| crystal | space group | system | method | remark | result |
|---|---|---|---|---|---|
| CH3OH adsorbed on Ir(211) precovered with 1.6 hfac per nm² | - | 1.82 nm² cell, hfac: hexafluoroacetylacetonate | rev-vdW-DF2 | - | length of the C–H bond in the adsorbed state 1.10 angstrom |
| baddeleyite (ZrO2) | - | Pb_Zr, charge +1, spin 1/2, about C1 symmetry, nucleus: Zr with 7 O at 2.08 to 2.23 Å, 2.08 Å from the atom with the most spin | DD-PBE0 on HSE06 geometries | - | C_Q(⁹¹Zr) -34.6 MHz; ∫(ρ↑ − ρ↓) dV over the atom's Voronoi cell -0.019 electrons |
| CNH2(a) → NH2(a) + C(a), Ni2Al3(10-11), Al termination | - | - | RPBE//rev-vdW-DF2 | not checked against measurements | ΔE_r (each adsorbed species calculated separately) -1.56 eV |
| 4H-SiC | P6_3mc, hexagonal | P_Si-S_C associate, most stable configuration of each charge state | DD-r²SCAN | the pair may not be bound; not checked against measurements | lowest principal elastic dipole moment at charge +3 and E_F = E_v (positive sign: defect expands the lattice) 2.1 eV; elastic dipole P_mid (intermediate eigenvalue, positive for outward expansion of the crystal), charge +3, E_F = VBM 15.3 eV; maximum eigenvalue of the elastic dipole tensor P_ij for q = +3 and E_F = E_VBM (positive = expansive) 16.8 eV |
| clean Ta(110) | - | ordered monolayer of the phosphonic acid C11H25O3P (R-PO(OH)2 → RPO3H* + ½ H2, R = undecyl), surface density 5.21 molecules per nm², 2 in each cell | rev-vdW-DF2 | this kind of calculation missed its lab check; such tilts were far too large | average tail tilt angle from the surface normal 25 deg |
| Ni | Fm-3m | free-standing 0.73 nm thick (110) film, 6 atomic layers, 300 K, current along [1-10] | PBEsol | not checked against measurements | Sharvin conductance per width G_Sh/W at a Fermi-level offset of -0.2 eV 14.1 G₀/nm; Sharvin conductance per width G_Sh/W at a Fermi-level offset of -0.1 eV 14.5 G₀/nm; Sharvin conductance per width G_Sh/W at a Fermi-level offset of +0.1 eV 15.6 G₀/nm; Sharvin conductance per width G_Sh/W at a Fermi-level offset of +0.2 eV 15.2 G₀/nm |
| cyclo[CCHCH2CHCHCHCHCH]_ad + O_ad → cyclo[CCCH2CHCHCHCHCH]_ad + OH_ad on the (100) surface of Rh | - | - | r²SCAN+rVV10//rev-vdW-DF2 | not checked against measurements | ΔE_r (each adsorbed species calculated separately) -0.16 eV |
| clean GaN(10-10) surface | - | ordered monolayer of the sulfonic acid C4H10O3S (R-SO3H → RSO3* + H*, R = butyl, H* on a surface anion), surface density 2.43 molecules per nm², 2 in each cell | r²SCAN+rVV10 on rev-vdW-DF2 geometries | this kind of calculation missed its lab check; such changes were mostly too negative | work function change upon coating (vacuum level shift, no band bending) -0.21 eV |
| (CH3)2NNH2* → CH3N(CH2)NH2* + H* on Ru(0001) precovered with 9.8 CO/nm² | - | periodic surface cell of 1.02 square nanometres | rev-vdW-DF2 | the layer rearranges into a higher form than its reference, and a lower one may exist | transition-state C–H bond length for the bond being broken 1.49 angstrom; magnitude of the imaginary vibrational wavenumber at the saddle point, slab kept rigid 936 cm-1; net Bader charge on the adsorbate in the activated complex 0.27 e; change in forward activation energy on including zero-point energy -0.15 eV |
| amorphous In-Ga oxide (In:Ga = 1:5) | - | Ga atom (bonded to 5 O; 3.79 Å from the defect) at interstitial H (charge -1; as a hydroxyl; nearest metals Ga at 2.6 Å, Ga at 2.6 Å, Ga at 2.8 Å, Ga at 2.8 Å and In at 3.0 Å) | HSE06 on r²SCAN geometries | such values missed their lab check; a learned potential made the glass; the structure isn't a minimum in HSE06; metals trap two of the electrons, and in HSE06 such forms are almost never as stable as charge +1; includes a lasting rearrangement of the glass | ⁷¹Ga quadrupole coupling C_Q (eQV_zz/h) 27.2 MHz |
| bare Si(111), with adatoms and rest atoms (2×2) | - | 1.53 nm² cell | r²SCAN+rVV10 | - | vacuum-referenced VBM of the slab's upper half -5.07 eV; lowest empty level of the top half of the slab, measured from vacuum -4.35 eV |
| ZnGaInO4 | P2/m, monoclinic | N_O-V_In associate, Ga and Zn ordered in rows, charge +1, spin 1/2, on the In site with 6 O at a mean 2.19 Å and the O site with 1 Ga and 3 In at a mean 2.15 Å, about C1 symmetry, nucleus: In with 6 O at 2.13 to 2.42 Å, 2.84 Å from the atom with the most spin | r²SCAN on HSE06 geometries | the isotropic part lacks core polarization | ¹¹⁵In isotropic hyperfine constant 19.3 MHz; anisotropic ¹¹⁵In hyperfine interaction constant b (A∥ = a + 2b) 2.04 MHz |